Calculated properties

1. B-Nb2O5 (C2/c), Ca on Nb's site: HSE06 (remark: this charge state isn't settled) off-center displacement of Ca (charge state -1) 0.06 Å